Simulation summary

* CaGaGeH (11-20) surface in P3m1, 10.4 Å slab: r2SCAN surface energy 0.9 J/m2
* MoSi2-type Au2Al (110) surface, 9.4 Å slab: PET-OMAD-S (machine-learned potential) surface energy 0.8 J/m2
* CaF2-type cobalt disilicide (110) surface, 7.5 Å slab: PBE (remark: doubtful: it includes the strain energy of another functional's geometry) surface energy 1.7 J/m2
* ordered Sn0.5Ge0.5O2 (110) surface in I4_1md, 4.7 Å slab: MACE-MPA-0 (machine-learned potential) surface energy 0.8 J/m2
* Pb2SeTe in P-1, (001) surface, 14.5 Å film: PET-OMat-S (machine-learned potential) surface energy 0.3 J/m2
* NiCuAl2 (110) surface in P4/mmm, 6.2 Å slab: SevenNet-0 (machine-learned potential) surface energy 1.1 J/m2
* PtPdSi2 (100) surface in Pmn2_1, 5.3 Å slab: rev-vdW-DF2 surface energy 1.7 J/m2
* FeB4 in Pnnm, (010) surface, 10.5 Å film: PET-OMat-S (machine-learned potential) surface energy 3.8 J/m2
* TaTi (110) surface in Pm-3m, 11.6 Å slab: PBE surface energy 1.9 J/m2
* Mg2PCl (11-20) surface in P3m1, 5.9 Å slab: PBE surface energy 0.6 J/m2
* elemental iron (111) surface in Im-3m, 12.7 Å slab: EAM (force field) surface energy 2.0 J/m2; vs expt.: Fe (Im-3m): mean surface energy 1.95 J/m² (in ultra high vacuum or helium)
* wurtzite GaP in P63mc, (11-20) surface, 3.9 Å film: PET-MAD-S 1.6 (machine-learned potential) surface energy 0.7 J/m2; vs expt.: GaP (F-43m): surface energy 2.6 J/m² (single crystal, (100) face, indentation bend fracture)
* Al2CS (11-20) surface in R3m, 3.4 Å slab: PBEsol surface energy 0.9 J/m2
* Mg3P2 in P-3m1, (11-20) surface, 8.3 Å film: r2SCAN (remark: doubtful: it includes the strain energy of another functional's geometry) surface energy 1.0 J/m2
* beta-GaAlO3 (100) surface, 17.5 Å slab: PBE (remark: doubtful: it includes the strain energy of another functional's geometry) surface energy 0.7 J/m2
* CsCl-type VFe (110) surface, 6.0 Å slab: r2SCAN (remark: doubtful: it includes the strain energy of another functional's geometry) surface energy 2.5 J/m2
* TiAlAs (010) surface in Fdd2, 11.1 Å slab: PW91 (remark: doubtful: it includes the strain energy of another functional's geometry) surface energy 1.5 J/m2
* InGaN2 in Pmn21, (100) surface, 10.2 Å film: PET-OMat-S+D3(BJ) (machine-learned potential) surface energy 1.6 J/m2
* CuPt-ordered InAlP2 in R3m, (11-20) surface, 16.2 Å film: PBE surface energy 0.7 J/m2
* TiW (100) surface in Cmmm, 4.7 Å slab: r2SCAN+SOC (remark: doubtful: it includes the strain energy of another functional's geometry) surface energy 2.8 J/m2
* CoZn (10-10) surface in P6_3/mmc, 6.8 Å slab: PBE surface energy 1.1 J/m2
* FeNi4 in C2/m, (100) surface, 7.2 Å film: EAM (force field) surface energy 2.0 J/m2
* Sc4InN5 in C2/m, (100) surface, 13.8 Å film: PBEsol surface energy 3.3 J/m2
* Ag4Te3 in R-3m, (10-11) surface, 3.6 Å film: PET-MAD-S 1.6 (machine-learned potential) surface energy 0.3 J/m2
* wurtzite ZnTe in P63mc, (11-20) surface, 6.4 Å film: LDA surface energy 0.4 J/m2; vs expt.: ZnTe (F-43m): surface energy 0.56 J/m² ((110) face, fracture energy, fracture experiments)
* PbCdSSe in R3m, (11-20) surface, 8.2 Å film: PBEsol surface energy 0.4 J/m2
* InAlNSb in P3m1, (11-20) surface, 3.9 Å film: r2SCAN+SOC (remark: doubtful: it includes the strain energy of another functional's geometry) surface energy 0.2 J/m2
* gold (001) surface in I4/mmm, 5.7 Å slab: EAM (force field) surface energy 1.6 J/m2; vs expt.: Au (fcc, Fm-3m): mean surface energy 1.4 J/m²
* Hf3Zr2 in C2/m, (001) surface, 7.2 Å film: LDA (remark: doubtful: it includes the strain energy of another functional's geometry) surface energy 2.0 J/m2
* Sn2ZnO3 (100) surface in C2/m, 8.9 Å slab: r2SCAN surface energy 0.5 J/m2
* TiNiSi2 (100) surface in Pmn2_1, 5.7 Å slab: r2SCAN (remark: doubtful: it includes the strain energy of another functional's geometry) surface energy 1.6 J/m2
* TiPdGe (10-10) surface in P-62m, 15.1 Å slab: vdW-DF-cx (remark: doubtful: it includes the strain energy of another functional's geometry) surface energy 2.1 J/m2